First-principles data

| Crystal | Symmetry | Functional | V/N [Å³/atom] |
|---|---|---|---|
| intermetallic HfCoCuAl | P-3m1 | r2SCAN meta-GGA | 15 |